DFT results

## GeSi<sub>4</sub>C<sub>2</sub> (R3m, #160)
r2SCAN+D3(BJ)-ATM results
calculated band gap: 0.00 eV

## C4H3N3 (Pc), at 3 GPa
RS-DDH results
calculated band gap: 6.59 eV

## D022 Al<sub>3</sub>Zr
GW (G₀W₀@PBEsol) results
calculated band gap: 0.00 eV
experiment: Al3Zr (tetragonal, I4/mmm): band gap 0 eV (a metal, no gap)

## MnPt<sub>3</sub>Fe<sub>4</sub> (C2/m, #12)
PBEsol+DMFT results
calculated band gap: 0.00 eV

## CTe2 (Pbcn)
PBEsol0 results
calculated band gap: 2.03 eV

## Zn<sub>3</sub>Hg<sub>3</sub>Se<sub>4</sub>Te<sub>2</sub> (P3m1, #156), +2% biaxial strain in the (0001) plane
DFT-PBEsol results
calculated band gap: 0.00 eV

## Ba<sub>3</sub>GeS<sub>4</sub> (P4/mmm, #123), on the lattice of Ba3SnS4
mBJ results
calculated band gap: 1.80 eV

## Ag7Cu (Cmmm)
AM05 results
calculated band gap: 0.00 eV

## VS<sub>2</sub>H (R3m, #160), on the lattice of TaS2H
DFT-PBEsol results
calculated band gap: 0.29 eV

## K2CdTiO4 (I-4), +3.38% shear strain between [001] and [110]
hybrid DFT (HSE06) results
remark: doubtful: it relaxed to a cell whose proportions differ from the given one's by over 8%
calculated band gap: 4.51 eV

## Ge<sub>6</sub>H<sub>14</sub>O<sub>5</sub> (C2, #5), at 3 GPa
HISS results
calculated band gap: 4.83 eV

## TiHf<sub>2</sub>S<sub>5</sub>Se (P3m1, #156), on the lattice of Hf2SnS5Se
rev-vdW-DF2 results
remark: doubtful: two programs disagree under rev-vdW-DF2
calculated band gap: 0.12 eV

## Al<sub>2</sub>NiRhFe<sub>2</sub>Ti<sub>2</sub> (P-4m2, #115)
DFT (r2SCAN) results
calculated band gap: 0.00 eV

## Hg<sub>6</sub>PbMgSe<sub>8</sub> (Pm, #6)
hybrid DFT (HSE06) results
calculated band gap: 0.67 eV

## tetragonal CsO2 (I4/mmm), +1.2% biaxial strain in the (001) plane
LAK results
calculated band gap: 0.00 eV

## Sn3Te4 (P21/c)
hybrid DFT (HSE06) results
calculated band gap: 0.00 eV

## Al<sub>5</sub>PAs<sub>4</sub> (Imm2, #44), on the lattice of Ga5PAs4
HSE03 results
calculated band gap: 1.92 eV

## Pd<sub>3</sub>TiSi<sub>5</sub> (Imm2, #44)
LAK results
calculated band gap: 0.00 eV

## Ag1 Cu4 Dy1 (F-43m), -2% (111) biaxial strain
hybrid DFT (HSE06) results
calculated band gap: 0.00 eV

## TiZrHf<sub>2</sub>O<sub>8</sub> (P-42m, #111)
PBE0 results
calculated band gap: 5.80 eV

## SnMnS<sub>4</sub> (P2/m, #10), spins alternating (001) planes
GW (G₀W₀@HSE06) results
calculated band gap: 1.14 eV

## YLiGa (C2/m)
PBEsol+SOC results
calculated band gap: 0.00 eV

## PbGe<sub>7</sub>SeTe<sub>7</sub> (Cm, #8)
hybrid DFT (HSE06) results
calculated band gap: 0.72 eV

## Ca<sub>2</sub>SiSe<sub>4</sub> (Cmmm, #65)
hybrid DFT (HSE06) results
calculated band gap: 0.87 eV